Compound & Space group & Theory & Electron affinity (semilocal DFT) [eV] & Semilocal IP [eV] \\
\hline
LaAlTeO₆ (101̄2) surface & P3̄1c & r2SCAN+rVV10 & 3.23 & 7.75 \\